Simulation summary

[DFT (r2SCAN)] TiFeCo2 [P4/mmm], no spin: energy of formation = 0.12 eV per atom
[HSEsol] half-Heusler ScPtSb [F-43m]: energy of formation = -1.41 eV per atom
[rev-vdW-DF2] monoclinic PtRhSe2Cl2 [P21/m]: energy of formation = -0.54 eV per atom
[DFT (r2SCAN)] trigonal Mg2GeSeBrCl3 [P3m1]: energy of formation = -1.57 eV per atom
[hybrid DFT (HSE06)] orthorhombic La3AlO6 [Cmc21]: energy of formation = -3.47 eV per atom
[r2SCAN+rVV10] Sr2TeBr2 [R-3m]: energy of formation = -2.23 eV per atom
[r2SCAN+U] tetragonal NaCa2Mn2(AsO4)3 [I41/acd]: energy of formation = -2.21 eV per atom
[DFT (r2SCAN)] orthorhombic Na2IrB [Immm]: energy of formation = 0.29 eV per atom